Relaxed structures from a DFT study of these cases:
- an O vacancy with added 2 H near the interface of Al2O3 on In0.5Ga0.5As(110)
- an O vacancy near the interface of Al2O3 on In0.5Ga0.5As(110)

They can include metastable forms and reference structures, such as a clean host or a free molecule. Learned potentials proposed many of the starting structures, and made any amorphous part.

A periodic cell (Al60As54Ga30H6In24O89), relaxed in r2SCAN:
263
Lattice="11.849 0 0 0 12.4576 0 0.4713 -0.3127 30.4117" pbc="T T T"
As 1.672 4.153 0.115
As 1.632 8.264 0.166
As 7.35 8.275 0.167
As 1.645 0.016 0.29
As 7.807 4.155 0.425
Ga 3.102 6.228 0.469
Ga 9.059 1.908 0.646
Ga 8.886 6.466 0.652
Ga 8.932 10.031 0.72
Ga 2.79 2.13 0.835
Ga 2.743 10.33 0.785
As 7.721 12.289 0.792
H 8.536 12.301 2.069
In 0.231 4.162 2.324
In 0.28 8.253 2.419
In 6.119 4.205 2.493
As 10.443 6.231 2.539
In 6.057 8.248 2.456
In 0.176 12.394 2.473
As 10.492 2.065 2.611
As 4.464 2.156 2.611
As 4.435 6.203 2.567
As 4.406 10.296 2.584
As 10.453 10.276 2.623
In 5.847 -0.023 2.688
As 1.736 -0.011 4.603
Ga 9.012 2.069 4.633
As 1.697 4.167 4.551
As 7.675 4.157 4.606
Ga 3.128 6.203 4.644
Ga 9.049 6.234 4.62
As 1.745 8.267 4.604
As 7.645 8.289 4.565
Ga 9.005 10.362 4.64
As 7.615 -0.007 4.653
Ga 3.068 2.104 4.676
Ga 3.075 10.355 4.669
In 0.134 0.012 6.677
As 4.453 2.093 6.734
As 10.375 2.078 6.701
In 0.123 4.157 6.651
In 6.075 4.157 6.699
As 4.467 6.221 6.711
As 10.378 6.233 6.706
In 0.122 8.307 6.663
In 6.067 8.295 6.668
As 4.474 10.38 6.696
As 10.38 10.393 6.688
In 6.053 0.016 6.759
As 1.713 8.327 8.75
Ga 3.089 10.397 8.74
As 1.727 0.021 8.76
As 7.658 0.026 8.82
Ga 3.079 2.11 8.805
Ga 9.025 2.098 8.788
As 1.706 4.175 8.754
As 7.659 4.168 8.792
Ga 3.076 6.248 8.754
Ga 9.024 6.246 8.792
As 7.665 8.32 8.751
Ga 9.02 10.406 8.753
In 11.985 0.036 10.846
As 4.455 6.254 10.8
In 6.059 8.318 10.824
As 4.485 10.409 10.767
As 10.373 10.417 10.812
In 6.043 0.053 10.894
As 4.443 2.116 10.887
As 10.381 2.113 10.865
In 6.058 4.184 10.876
In 11.99 4.178 10.865
As 10.391 6.256 10.874
In 11.986 8.344 10.854
Ga 3.163 10.422 12.832
Ga 8.924 10.441 12.813
As 1.761 0.015 12.91
Ga 8.994 2.133 12.932
As 1.768 4.195 12.932
Ga 3.11 6.28 12.859
As 7.626 8.32 12.924
As 1.753 8.367 12.917
As 7.609 0.088 12.988
Ga 3.111 2.109 12.992
As 7.627 4.214 12.987
Ga 9.025 6.276 12.955
In 11.847 -0.007 14.848
As 10.254 10.403 14.838
As 4.621 10.505 14.812
As 10.452 2.159 14.944
In 12.055 4.199 15.026
As 4.39 6.267 14.961
As 10.476 6.295 15.003
In 6.024 8.314 15.018
In 11.979 8.461 15
As 4.435 2.116 15.137
In 6.009 4.189 15.084
In 6.221 0.14 15.259
Ga 2.636 6.52 16.688
Ga 3.132 10.46 16.713
Ga 8.818 10.538 16.843
As 1.604 -0.021 16.895
Ga 2.787 2.09 17.017
As 7.916 4.034 16.96
Ga 9.068 6.201 17.021
As 7.605 8.228 17.138
Ga 9.533 2 17.246
As 1.517 8.629 17.163
As 1.498 4.327 17.315
As 7.736 0.215 17.437
H 10.308 10.734 17.825
H 4.13 10.685 17.93
H 7.136 4.141 18.249
O 3.594 6.592 18.336
O 10.839 2.833 18.447
H 10.532 8.688 18.365
O 3.388 1.422 18.891
O 9.978 5.556 18.898
Al 11.348 4.451 19.122
O 10.369 0.512 19.193
O 4.98 4.004 19.162
Al 10.949 11.396 19.186
Al 2.088 0.115 19.266
Al 3.776 5.221 19.402
O 5.117 8.989 19.544
Al 3.837 7.789 19.6
Al 7.02 8.423 19.608
O 8.13 9.81 19.591
Al 9.772 8.85 19.731
O 0.767 11.119 19.655
Al 11.151 1.834 19.997
Al 4.014 2.621 20.008
O 8.619 7.556 19.998
O 6.288 11.473 20.064
O 2.768 4.018 20.244
O 3.167 11.233 20.229
O 1.093 1.312 20.283
Al 8.966 5.935 20.302
Al 4.829 10.573 20.307
O 5.941 2.223 20.428
Al 6.219 3.939 20.441
O 0.715 5.623 20.446
O 2.266 8.301 20.372
O 4.482 6.434 20.545
Al 1.851 10.058 20.503
O 7.319 5.298 20.588
O 10.128 10.591 20.65
Al 8.111 11.107 20.717
Al 6.33 0.595 20.759
O 10.916 3.575 20.752
O 11.22 8.337 20.85
Al 0.801 7.301 20.971
O 8.058 0.428 21.122
O 6.596 7.924 21.378
Al 1.673 4.536 21.53
Al 5.907 6.269 21.617
O 3.536 2.079 21.69
O 10.678 1.193 21.753
Al 1.845 1.713 21.816
O 5.405 4.428 21.944
O 9.81 5.853 21.91
Al 11.155 9.861 21.982
O 5.236 0.349 22.067
O 1.166 9.919 22.134
O 4.946 10.145 22.088
Al 9.002 1.345 22.242
Al 10.198 4.129 22.281
O 7.767 10.401 22.36
O 1.132 3.13 22.55
Al 6.417 9.215 22.544
O 8.718 3.079 22.619
O 2.625 5.374 22.749
O 0.579 6.993 22.771
O 1.408 0.431 22.986
Al 4.816 1.913 23.006
Al 10.624 7.112 22.99
Al 11.459 0.368 23.091
O 5.196 6.532 23.201
O 10.402 8.832 23.233
Al 4.743 11.552 23.234
O 10.988 11.187 23.263
Al 4.322 4.965 23.372
O 8.922 0.382 23.727
Al 1.953 9.614 23.703
O 11.12 4.296 23.76
O 2.879 8.128 23.837
O 6.439 1.898 23.897
Al 7.953 11.318 23.915
Al 1.964 6.555 23.954
Al 7.578 3.237 24.124
O 4.263 3.352 24.072
O 3.203 10.833 24.138
O 4.087 0.668 24.163
O 6.112 8.701 24.182
O 6.256 11.62 24.174
Al 0.457 2.925 24.347
O 11.183 1.474 24.43
Al 4.516 7.603 24.417
Al 2.343 0.51 24.508
O 10.127 6.649 24.619
Al 10.702 10.005 24.604
O 6.901 4.692 24.662
O 3.591 5.978 24.939
O 0.689 9.667 24.905
O 2.059 2.179 24.989
O 8.845 10.233 24.96
Al 5.989 0.59 25.285
Al 9.481 1.213 25.254
Al 11.23 5.284 25.28
O 8.81 2.863 25.36
O 0.904 6.345 25.424
Al 3.686 2.742 25.611
O 12.092 3.793 25.898
Al 6.546 8.474 25.899
O 7.705 0.424 25.981
Al 3.328 10.972 25.975
O 2.055 -0.257 26.059
O 7.518 6.974 26.058
Al 9.272 6.993 26.144
O 4.814 8.136 26.139
O 5.018 1.756 26.35
Al 6.844 5.274 26.286
O 4.937 11.431 26.303
O 10.763 10.298 26.374
Al 3.776 5.568 26.672
O 2.989 3.944 26.771
O 10.184 5.608 26.771
O 2.517 9.662 26.828
Al 0.65 9.92 26.767
Al 8.97 10.068 26.786
O 10.064 1.368 26.907
O 7.126 9.78 26.931
O 5.373 5.4 27.095
Al 8.975 3.011 27.164
Al 1.175 6.785 27.162
Al 1.319 3.636 27.304
O 9.444 8.337 27.273
O 7.728 4.278 27.484
O 2.894 6.922 27.457
Al 3.731 8.525 27.535
O 12.14 8.249 27.582
Al 7.916 0.31 27.745
Al 5.754 10.701 27.701
Al 1.76 0.276 27.844
O 0.941 1.931 27.84
O 0.727 5.246 27.977
O 0.495 11.417 27.97
O 9.065 11.428 27.989
Al 4.966 1.182 28.098
O 3.401 0.518 28.243
O 6.277 -0.157 28.314
Al 11.081 1.816 28.254
O 8.02 1.963 28.289
O 10.396 3.467 28.327
Al 10.838 5.174 28.362
O 4.726 9.558 28.493
Al 10.653 8.226 28.615
Al 10.717 11.448 28.788
Al 6.936 3.304 28.858
O 5.415 2.549 29.044
O 10.497 6.582 29.354
O 10.694 0.671 29.515
O 10.577 9.781 29.49
H 4.653 5.926 29.742

A periodic cell (Al60As54Ga30H6In24O89), relaxed in r2SCAN:
263
Lattice="11.849 0 0 0 12.4576 0 0.4713 -0.3127 30.4117" pbc="T T T"
As 1.62 4.126 0.141
As 1.596 8.242 0.18
As 7.344 8.28 0.153
As 1.606 12.439 0.314
As 7.807 4.175 0.437
Ga 3.056 6.195 0.481
Ga 9.055 1.929 0.642
Ga 8.886 6.482 0.656
Ga 8.915 10.055 0.706
Ga 2.703 10.303 0.827
As 7.707 12.305 0.785
Ga 2.723 2.097 0.872
H 8.506 12.316 2.071
In 0.184 4.132 2.35
In 0.241 8.227 2.431
In 6.028 8.211 2.439
In 6.081 4.171 2.482
In 0.128 12.358 2.492
As 10.451 2.033 2.635
As 4.423 2.119 2.618
As 4.397 6.167 2.57
As 10.407 6.208 2.559
As 10.405 10.243 2.634
As 4.372 10.254 2.616
In 5.808 12.398 2.676
Ga 8.952 2.004 4.644
As 1.648 4.107 4.568
As 7.616 4.092 4.609
Ga 3.08 6.143 4.649
Ga 8.987 6.174 4.626
As 1.698 8.209 4.614
As 7.581 8.226 4.574
Ga 8.942 10.298 4.643
As 1.684 12.383 4.621
Ga 3.016 2.041 4.684
Ga 3.027 10.295 4.703
As 7.553 12.386 4.658
As 4.381 2.005 6.747
As 10.308 1.987 6.714
In 6.004 4.068 6.696
In 11.903 4.071 6.657
As 4.399 6.134 6.723
As 10.309 6.147 6.711
In 5.995 8.21 6.679
In 11.904 8.222 6.658
As 4.402 10.293 6.748
As 10.308 10.304 6.693
In 11.915 12.376 6.688
In 5.981 12.385 6.762
As 7.57 -0.089 8.831
Ga 2.987 1.993 8.807
Ga 8.941 1.98 8.794
As 1.619 4.063 8.768
As 7.579 4.051 8.792
Ga 2.997 6.135 8.763
Ga 8.936 6.135 8.785
As 1.633 8.212 8.75
As 7.579 8.212 8.769
Ga 3.008 10.283 8.801
Ga 8.936 10.295 8.752
As 1.64 12.362 8.786
As 4.378 6.121 10.804
In 11.873 8.208 10.824
As 10.269 10.285 10.813
In 5.947 -0.09 10.906
In 11.884 -0.104 10.866
As 4.343 1.971 10.882
As 10.273 1.971 10.881
In 5.953 4.032 10.858
In 11.878 4.041 10.867
As 10.277 6.117 10.869
In 5.977 8.192 10.855
As 4.382 10.267 10.857
Ga 3.016 6.119 12.849
Ga 8.846 10.31 12.842
Ga 8.87 1.955 12.941
As 1.668 4.043 12.922
Ga 8.849 6.082 12.909
As 1.647 8.191 12.876
Ga 3.047 10.251 12.943
As 1.677 12.318 12.925
As 7.47 -0.08 13.024
Ga 3.009 1.96 12.982
As 7.473 4.024 12.994
As 7.525 8.175 12.965
In 11.757 8.168 14.829
As 10.234 10.252 14.829
As 10.393 1.976 14.912
As 10.274 6.038 14.925
In 11.822 12.291 14.897
In 11.962 4.036 15.018
As 4.238 6.132 14.979
As 4.364 10.277 15.044
As 4.325 1.933 15.123
In 5.844 4.045 15.098
In 5.927 8.17 15.079
In 6.112 -0.076 15.345
H 7.224 10.287 15.255
Ga 8.356 10.33 16.399
Ga 2.466 6.335 16.704
Ga 2.671 9.931 16.781
As 7.804 3.848 16.919
Ga 2.737 1.925 17.017
Ga 8.95 6.002 17
As 1.551 12.2 17.021
As 0.981 8.195 17.131
Ga 9.399 1.852 17.152
As 7.529 7.991 17.203
As 1.398 4.13 17.328
As 7.739 0.045 17.464
H 3.475 9.466 18.19
H 7.139 3.858 18.277
O 3.524 6.654 18.259
O 10.636 2.702 18.412
H 10.619 9.914 18.495
O 9.928 5.497 18.804
O 3.42 1.466 18.889
Al 11.213 4.301 18.962
O 10.445 0.372 19.139
O 5.012 4.115 19.109
Al 2.161 0.149 19.329
Al 11.104 11.315 19.303
Al 3.846 5.372 19.399
Al 3.914 8.007 19.357
Al 7.143 8.504 19.608
O 5.319 9.114 19.565
O 8.214 9.923 19.634
Al 9.848 9.111 19.832
O 0.894 11.173 19.841
Al 11.133 1.764 19.945
O 8.869 7.687 19.887
Al 4.05 2.731 19.964
O 6.379 11.583 20.105
O 2.84 4.139 20.216
Al 9.048 6.039 20.246
O 3.322 11.296 20.224
O 1.116 1.373 20.254
O 2.381 8.397 20.345
O 5.967 2.34 20.417
Al 6.275 4.065 20.364
O 4.617 6.645 20.387
Al 4.972 10.636 20.392
O 7.392 5.425 20.509
O 0.805 5.766 20.482
Al 2.028 10.117 20.601
O 10.942 3.596 20.667
O 11.381 8.555 20.725
Al 8.177 11.241 20.749
Al 6.381 0.717 20.763
O 10.169 10.724 20.821
Al 0.907 7.429 20.94
O 8.108 0.57 21.125
O 6.802 7.999 21.385
Al 1.734 4.66 21.492
Al 5.958 6.405 21.54
O 3.574 2.161 21.649
O 10.715 1.225 21.72
Al 1.875 1.821 21.777
O 5.456 4.584 21.863
O 9.899 5.949 21.858
Al 11.294 9.961 22.031
O 5.285 0.426 22.065
O 5.045 10.199 22.145
Al 10.291 4.216 22.215
O 1.296 9.978 22.204
Al 9.059 1.448 22.259
O 7.831 10.514 22.386
O 1.169 3.241 22.502
O 8.803 3.184 22.617
Al 6.539 9.273 22.565
O 2.69 5.464 22.741
O 0.646 7.135 22.762
O 1.462 0.535 22.958
Al 4.859 1.994 22.973
Al 10.7 7.17 23.005
Al 11.515 0.448 23.084
O 5.23 6.666 23.122
O 10.483 8.901 23.209
Al 4.399 5.073 23.33
O 11.115 11.262 23.332
Al 4.815 11.634 23.259
O 9 0.462 23.731
O 11.187 4.414 23.719
Al 2.035 9.68 23.776
O 6.505 1.997 23.868
Al 2.03 6.644 23.936
O 2.959 8.205 23.876
Al 8.018 11.408 23.946
O 4.333 3.445 24.019
O 4.141 0.763 24.15
Al 7.643 3.342 24.11
O 6.221 8.758 24.199
O 3.268 10.925 24.164
O 6.322 11.723 24.195
Al 0.519 3.03 24.302
O 11.236 1.591 24.389
Al 4.603 7.68 24.41
Al 2.397 0.6 24.484
O 10.178 6.729 24.626
Al 10.766 10.058 24.626
O 6.929 4.78 24.657
O 2.118 2.279 24.946
O 3.701 6.048 24.922
O 0.747 9.698 24.946
O 8.913 10.301 24.969
Al 9.555 1.317 25.245
Al 6.066 0.711 25.271
Al 11.289 5.362 25.269
O 8.866 2.961 25.354
O 0.973 6.415 25.41
Al 3.747 2.837 25.563
O 12.141 3.868 25.869
Al 6.617 8.542 25.92
O 2.103 -0.152 26.046
O 7.77 0.519 25.973
Al 3.38 11.079 26.001
O 7.58 7.038 26.077
O 4.885 8.213 26.136
Al 9.331 7.058 26.162
O 5.06 1.84 26.33
Al 6.893 5.347 26.292
O 4.993 11.508 26.318
O 10.819 10.351 26.395
O 3.044 4.023 26.738
Al 3.844 5.644 26.66
O 10.257 5.677 26.772
O 2.575 9.755 26.844
Al 0.703 9.977 26.792
Al 9.031 10.134 26.801
O 10.136 1.462 26.895
O 7.19 9.856 26.944
O 5.432 5.473 27.118
Al 9.036 3.091 27.163
Al 1.237 6.851 27.154
Al 1.373 3.703 27.267
O 9.499 8.399 27.291
O 2.956 7.002 27.437
O 7.787 4.352 27.48
Al 3.796 8.603 27.52
O 12.198 8.307 27.596
Al 7.966 0.385 27.738
Al 5.809 10.774 27.708
Al 1.802 0.355 27.826
O 0.989 2.006 27.824
O 0.796 5.306 27.964
O 0.542 11.493 27.968
O 9.12 11.509 27.984
Al 5.001 1.249 28.082
O 6.329 -0.079 28.31
O 3.439 0.573 28.257
Al 11.132 1.893 28.265
O 8.079 2.037 28.277
O 10.448 3.542 28.336
Al 10.909 5.242 28.367
O 4.79 9.618 28.494
Al 10.711 8.281 28.633
Al 6.979 3.37 28.841
Al 10.765 11.514 28.797
O 5.457 2.624 29.006
O 10.541 6.634 29.364
O 10.726 0.74 29.516
O 10.607 9.842 29.496
H 4.594 5.891 29.743

A periodic cell (Al60As54Ga30H6In24O89), relaxed in r2SCAN:
263
Lattice="11.849 0 0 0 12.4576 0 0.4713 -0.3127 30.4117" pbc="T T T"
As 7.341 8.272 0.147
As 1.596 4.11 0.154
As 1.579 8.225 0.187
As 1.587 12.417 0.32
As 7.807 4.175 0.444
Ga 3.036 6.176 0.488
Ga 9.054 1.929 0.639
Ga 8.886 6.48 0.659
Ga 8.908 10.055 0.699
Ga 2.689 10.284 0.833
As 7.702 12.304 0.783
Ga 2.694 2.075 0.878
H 8.496 12.314 2.073
In 0.164 4.117 2.363
In 0.224 8.214 2.437
In 6.017 8.193 2.432
In 6.064 4.155 2.478
In 0.106 12.34 2.494
As 10.433 2.018 2.645
As 4.404 2.102 2.617
As 4.38 6.152 2.574
As 10.392 6.195 2.572
As 4.359 10.234 2.617
As 10.385 10.227 2.638
In 5.792 12.382 2.667
Ga 8.927 1.983 4.649
As 1.628 4.087 4.578
As 7.59 4.071 4.613
Ga 8.962 6.152 4.632
As 1.678 8.19 4.619
As 7.556 8.203 4.577
Ga 8.917 10.276 4.642
As 1.665 12.363 4.618
Ga 2.995 2.021 4.685
Ga 3.06 6.124 4.652
Ga 3.008 10.274 4.702
As 7.529 12.364 4.658
As 10.277 1.961 6.722
In 5.973 4.043 6.697
In 11.874 4.044 6.662
As 4.37 6.109 6.731
As 10.28 6.12 6.72
In 5.968 8.184 6.68
In 11.876 8.195 6.657
As 4.375 10.267 6.749
As 10.279 10.277 6.691
In 11.885 12.351 6.674
As 4.352 1.98 6.752
In 5.952 12.36 6.76
Ga 8.898 10.262 8.745
Ga 2.955 1.966 8.812
Ga 8.903 1.951 8.801
As 1.586 4.034 8.777
As 7.539 4.021 8.798
Ga 2.965 6.104 8.769
Ga 8.9 6.099 8.79
As 1.597 8.178 8.755
As 7.545 8.178 8.776
Ga 2.974 10.248 8.797
As 1.612 12.333 8.767
As 7.534 12.336 8.835
As 4.337 6.084 10.818
In 11.819 8.153 10.816
As 10.239 10.248 10.796
In 11.834 12.331 10.821
As 4.312 1.94 10.89
As 10.225 1.944 10.895
In 5.92 4 10.87
In 11.84 4.006 10.874
As 10.219 6.069 10.887
In 5.941 8.153 10.864
As 4.34 10.224 10.855
In 5.904 12.328 10.907
Ga 8.831 10.269 12.826
As 1.627 3.997 12.939
Ga 8.79 6.036 12.938
Ga 2.971 6.073 12.864
As 1.569 8.126 12.879
Ga 2.965 10.175 12.912
As 1.657 12.283 12.851
As 7.433 -0.126 13.022
Ga 2.975 1.921 12.989
Ga 8.82 1.922 12.967
As 7.405 3.977 13.033
As 7.484 8.145 12.982
In 11.679 8.153 14.839
In 11.757 12.253 14.75
As 10.339 1.934 14.949
As 10.219 6.005 14.949
As 10.146 10.232 14.864
In 11.901 4.002 15.017
As 4.207 6.099 14.988
As 4.257 10.207 15.017
In 5.766 3.972 15.145
In 5.904 8.16 15.114
As 4.259 1.816 15.169
In 6.083 12.23 15.342
Ga 7.969 10.283 16.094
Ga 2.448 6.303 16.716
Ga 2.605 9.813 16.767
As 7.768 3.779 16.933
Ga 8.902 5.926 17.033
As 1.479 12.122 16.976
Ga 2.671 1.998 17.064
Ga 9.35 1.82 17.21
As 7.494 7.882 17.233
As 0.908 8.116 17.153
As 1.317 4.128 17.352
As 7.706 0.058 17.461
H 3.465 9.436 18.163
H 7.173 3.778 18.326
O 3.503 6.655 18.266
H 10.701 9.974 18.393
O 10.59 2.636 18.49
H 8 10.681 18.618
Al 11.546 11.456 18.575
O 9.91 5.509 18.849
O 3.441 1.488 18.866
Al 11.144 4.253 19.011
O 10.54 0.218 19.149
O 5.04 4.139 19.108
Al 2.251 0.145 19.347
Al 3.94 8.027 19.338
Al 3.869 5.392 19.412
O 8.208 10.073 19.414
O 5.342 9.156 19.54
Al 7.15 8.51 19.571
Al 10.028 9.236 19.776
O 0.956 11.17 19.771
O 8.937 7.869 19.92
Al 11.154 1.649 19.953
Al 4.093 2.75 19.961
O 1.16 1.352 20.245
O 2.871 4.147 20.218
O 3.368 11.322 20.229
O 6.446 11.569 20.156
Al 6.325 4.105 20.349
Al 9.067 6.18 20.256
O 6.008 2.368 20.427
O 4.653 6.677 20.369
O 2.446 8.43 20.362
Al 5.012 10.656 20.418
O 7.416 5.512 20.508
O 0.868 5.81 20.501
Al 2.048 10.139 20.603
O 10.977 3.614 20.705
O 11.496 8.626 20.689
Al 6.442 0.733 20.75
Al 8.303 11.255 20.838
O 10.013 10.61 20.945
Al 0.972 7.466 20.956
O 8.165 0.596 21.129
O 6.825 8.06 21.359
Al 1.765 4.681 21.495
Al 5.989 6.444 21.524
O 3.607 2.158 21.628
O 10.739 1.22 21.715
Al 1.905 1.835 21.769
O 5.497 4.62 21.85
O 9.922 6.017 21.859
Al 11.293 10.002 22.02
O 5.34 0.446 22.06
Al 10.305 4.272 22.209
O 1.318 10.036 22.204
O 5.044 10.214 22.166
Al 9.093 1.486 22.273
O 7.808 10.531 22.419
O 1.213 3.256 22.502
O 8.829 3.222 22.623
Al 6.537 9.291 22.583
O 2.726 5.487 22.743
O 0.687 7.173 22.774
O 1.491 0.555 22.955
Al 4.893 2.014 22.955
Al 10.744 7.201 23.027
Al 11.55 0.464 23.083
O 5.257 6.707 23.105
O 10.539 8.921 23.228
Al 4.44 5.101 23.323
O 11.14 11.29 23.349
Al 4.84 11.667 23.264
O 9.015 0.486 23.736
O 11.221 4.453 23.706
Al 2.054 9.709 23.77
O 6.535 2.027 23.869
Al 2.064 6.668 23.939
O 2.987 8.235 23.886
O 4.359 3.465 24
Al 8.032 11.432 23.974
O 4.167 0.793 24.132
Al 7.669 3.375 24.113
O 6.243 8.772 24.215
O 3.279 10.964 24.168
O 6.334 11.752 24.219
Al 0.548 3.053 24.287
O 11.253 1.623 24.372
Al 4.63 7.702 24.416
Al 2.428 0.607 24.481
O 10.206 6.748 24.639
Al 10.799 10.078 24.632
O 6.939 4.805 24.661
O 2.141 2.291 24.942
O 3.744 6.07 24.92
O 0.781 9.729 24.957
O 8.938 10.322 24.981
Al 9.584 1.345 25.244
Al 6.105 0.76 25.262
Al 11.318 5.381 25.271
O 8.891 2.987 25.356
O 1.007 6.429 25.413
Al 3.769 2.854 25.544
O 12.163 3.882 25.858
Al 6.64 8.555 25.936
O 7.796 0.544 25.974
Al 3.39 11.085 26.007
O 2.131 -0.129 26.053
O 7.605 7.052 26.086
O 4.908 8.226 26.148
Al 9.357 7.07 26.175
O 5.074 1.852 26.324
Al 6.915 5.365 26.301
O 4.997 11.499 26.34
O 10.842 10.351 26.406
O 3.068 4.041 26.724
Al 3.872 5.66 26.661
O 10.287 5.689 26.778
Al 0.725 9.986 26.801
Al 9.055 10.143 26.81
O 10.166 1.486 26.891
O 2.594 9.765 26.862
O 7.213 9.869 26.958
O 5.456 5.487 27.132
Al 9.062 3.108 27.167
Al 1.263 6.861 27.16
Al 1.397 3.713 27.252
O 9.519 8.408 27.306
O 2.981 7.013 27.442
O 7.812 4.367 27.482
Al 3.82 8.615 27.532
O 12.219 8.313 27.603
Al 7.982 0.398 27.74
Al 5.824 10.78 27.723
Al 1.822 0.373 27.824
O 1.01 2.022 27.822
O 0.823 5.312 27.963
O 0.56 11.51 27.968
O 9.143 11.527 27.985
Al 5.015 1.26 28.08
O 6.346 -0.065 28.312
O 3.452 0.596 28.282
Al 11.154 1.909 28.271
O 8.103 2.05 28.276
O 10.469 3.556 28.345
Al 10.938 5.253 28.374
O 4.815 9.618 28.517
Al 10.735 8.289 28.644
Al 6.998 3.382 28.836
Al 10.786 11.526 28.801
O 5.475 2.639 28.993
O 10.56 6.641 29.374
O 10.739 0.754 29.52
O 10.619 9.854 29.502
H 4.571 5.868 29.749
